formula  space group  case  functional  ¹⁷O quadrupolar coupling constant CQ [MHz]  Voronoi spin population of the atom [electrons]
low quartz (SiO2)  -  complex formed by a F substitutional on O and an O vacancy, charge 0, spin 1/2, about C1 symmetry, nucleus: O with 2 Si at 1.61 to 1.62 Å, 3.19 Å from the atom with the most spin  r²SCAN on HSE06 geometries  -5.24  0.033
monoclinic HfO2  P2_1/c  interstitial Mo atom, charge -1, spin 1/2, about C1 symmetry, nucleus: O with 3 Hf at 2.12 to 2.14 Å and 1 Mo at 2.14 Å, 2.14 Å from the atom with the most spin  r²SCAN on HSE06 geometries  -1.84  0.044